DFT results

Task: estimate the HSE06 result for the Hf_Al–Ge_Al pair in 2H-AlN (charge +1, spin 1/2, about C1 symmetry, nucleus: N with 3 Al at 1.89 to 1.91 Å and 1 Ge at 1.92 Å, 1.92 Å from the atom with the most spin) (remark: this charge is never the stable one).
Answer: smallest-magnitude principal value of the ¹⁴N hyperfine tensor 34.1 MHz, ¹⁴N HFC principal value Aii (second largest in magnitude) 34.2 MHz, ¹⁴N HFC tensor principal value of greatest magnitude 44.4 MHz and core-polarization contribution to the ¹⁴N isotropic hyperfine coupling constant -2.71 MHz

Task: estimate the HSE06 result for the P_N–Li_Ga pair in wurtzite GaN (charge -1, spin 1/2, about C3v symmetry, nucleus: N with 3 Ga at 1.89 to 1.90 Å and 1 Li at 1.96 Å, 3.1 Å from the atom with the most spin, mean of 3 alike).
Answer: smallest-magnitude principal value of the ¹⁴N hyperfine tensor 7.74 MHz, ¹⁴N HFC principal value Aii (second largest in magnitude) 7.77 MHz, ¹⁴N HFC tensor principal value of greatest magnitude 20.8 MHz and core-polarization contribution to the ¹⁴N isotropic hyperfine coupling constant -4.22 MHz

Task: estimate the HSE06 result for a Co_B center in cubic BN (charge +1, spin 1/2, about Cs symmetry, nucleus: N with 4 B at 1.54 to 1.57 Å, 3.96 Å from the atom with the most spin).
Answer: smallest-magnitude principal value of the ¹⁴N hyperfine tensor 3.50 MHz, ¹⁴N HFC principal value Aii (second largest in magnitude) 3.56 MHz, ¹⁴N HFC tensor principal value of greatest magnitude 6.55 MHz and core-polarization contribution to the ¹⁴N isotropic hyperfine coupling constant -0.82 MHz

Task: estimate the HSE06 result for the C_N–C_N pair in N2OSi2 (space group No. 36) (charge -1, spin 1/2, about C1 symmetry, nucleus: N with 3 Si at 1.71 to 1.75 Å, 5.53 Å from the atom with the most spin).
Answer: smallest-magnitude principal value of the ¹⁴N hyperfine tensor 4.27 MHz, ¹⁴N HFC principal value Aii (second largest in magnitude) 4.31 MHz, ¹⁴N HFC tensor principal value of greatest magnitude 6.19 MHz and core-polarization contribution to the ¹⁴N isotropic hyperfine coupling constant -0.48 MHz